Relaxed structures from a DFT study of the aqueous oxidation of the Si-Si bond of SiH3-SiH3 (a cluster model of silicon) by H2O2 with HCl; 3 further explicit waters, its parts already together

They can include metastable forms and fragments. Learned potentials proposed many of the starting structures.

An intermediate (1 Cl, 15 H, 5 O and 2 Si atoms, singlet), relaxed in B3LYP-D4 in a continuum of water:
23
pbc="F F F"
Si 0.836 0.283 -2.938
Si -1.253 -0.79 -2.965
O 0.681 0.171 -0.799
O -0.303 1.111 -0.256
Cl 1.232 2.886 1.444
O -1.726 -0.461 1.228
O 0.172 -1.291 2.844
O 2.123 0.169 2.564
H 0.851 1.757 -2.724
H 1.123 0.281 -4.445
H 2.015 -0.529 -2.51
H -1.09 -2.229 -2.605
H -1.915 -0.761 -4.302
H -2.225 -0.218 -1.993
H -0.91 0.545 0.337
H 0.228 1.76 0.358
H 1.863 1.075 2.242
H -2.483 -0.044 1.676
H -2.102 -1.175 0.684
H -0.585 -0.982 2.25
H -0.144 -1.25 3.765
H 2.579 0.307 3.411
H 1.033 -0.616 2.735

The reactants' complex (1 Cl, 15 H, 5 O and 2 Si atoms, singlet), relaxed in B3LYP-D4 in a continuum of water:
23
pbc="F F F"
Si 1.279 -2.668 -1.711
Si -0.271 -3.06 0.009
O -1.742 1.192 -0.245
O -0.965 0.35 -1.108
Cl 1.101 2.715 2.146
O -1.2 0.64 2.078
O 1.463 0.551 -0.113
O -0.687 3.428 -0.292
H 0.953 -1.429 -2.462
H 2.652 -2.544 -1.156
H 1.262 -3.81 -2.664
H -1.661 -3.01 -0.515
H -0.041 -4.41 0.59
H -0.135 -2.06 1.099
H -1.334 2.191 -0.321
H -0.022 0.441 -0.744
H -0.838 -0.259 2.161
H -1.539 0.877 0.8
H -0.434 1.255 2.238
H 1.459 1.252 0.581
H 2.104 0.852 -0.775
H -0.092 3.36 0.501
H -1.31 4.146 -0.096
